Simulation summary

compound  case  functional  remark  core-level Hf 4f7/2 binding energy (from the vacuum level of the adsorbate-free surface, calibrated to one measured line) [eV]
surface-hydroxylated m-HfO2(-111) (2.3 OH_t and 2.3 OH_br per nm²)  surface Hf atom (bonded to 6 O and H; 1.6 Å below the adsorbate-free surface's top heavy atom; one of 2 alike) beside intact adsorbed SiH3(NiPr2), coverage = 0.76/nm2  HSE06 ΔSCF on r2SCAN+rVV10 geometries  its lab check passed, but had no case like this; its calibration, in a metal, may not carry over; less sure for a transition metal in a compound  21.37